DFT results

Q: What does HSE06 hybrid DFT give for the complex formed by a substitutional As impurity at the N site and a substitutional Be impurity at the Ga site in GaN (gallium mononitride) (remark: As_N–Be_Ga can rearrange into a lower defect)?
A: The association energy ((As_N–Be_Ga)[+2] formed from As_N[+1] + Be_Ga[0] + h⁺, positive if bound) is 2.13 eV, the association energy ((As_N–Be_Ga)[+1] formed from As_N[+1] + Be_Ga[0], positive if bound) is 1.83 eV, the association energy ((As_N–Be_Ga)[0] formed from As_N[0] + Be_Ga[0], positive if bound) is 1.49 eV and the association energy ((As_N–Be_Ga)[−1] formed from As_N[0] + Be_Ga[−1], positive if bound) is 0.51 eV.

Q: What does r²SCAN+rVV10 give for the (001) monoclinic Zr₆Rb₄CCl₁₈ surface [C2/m] (Rb₂Cl₆ termination above 3 Zr)?
A: The scalar surface stress ½ Tr f (positive if tensile) is 0.1 N/m.

Q: What does r²SCAN+rVV10 with HSE06 band edges give for a vacancy on the Se sublattice in cubic ordered ZnTe₀.₂₅Se₀.₇₅ [P4̄3m] (under the most favorable growth conditions for the defect)?
A: The energy of defect formation with the Fermi level at the gap centre is 2.05 eV.

Task: estimate the r2SCAN meta-GGA result for the (112) facet of orthorhombic Ni₃P (trinickel phosphide) [Cmcm] (NiP termination above 2 Ni).
Answer: shift of the outer P atoms toward the vacuum, relative to the slab midplane -0.02 Å and shift of the outer Ni atoms toward the vacuum, relative to the slab midplane -0.11 Å

Q: What does r²SCAN+rVV10 with HSE06 band edges give for Te vacancy in 3R-MoTe2 [R3m] (site 3a at 0 0 0.25, in the growth that favours it most) (remark: further charges may be stable)?
A: The energy of defect formation with the Fermi level at the gap centre is 2.40 eV.

Q: What does HSE06 hybrid DFT give for a random mixed crystal of Zr₀.₈₇₅Ti₀.₁₂₅O₂ [P2₁/c]?
A: The theoretical band gap in the presence of spin-orbit coupling is 4.45 eV.

Task: estimate the r²SCAN with HSE06 band edges result for a Mg-on-Zn antisite defect in orthorhombic ordered Mg₀.₂₅Zn₀.₇₅O [Pmn2₁] (Wyckoff position 4b at (0.25, 0.33, 0.5), most favourable chemical potential limit for the defect).
Answer: energy of defect formation with the Fermi level at the gap centre 0.12 eV

Q: What does r²SCAN with HSE06 band edges give for Sb on Sn's site in Cu2CdSnSe2S2 [C2]?
A: The trap level E_t − E_v (0/+1) is 0.64 eV and the trap depth E_c − E_t (0/+1) is 0.22 eV.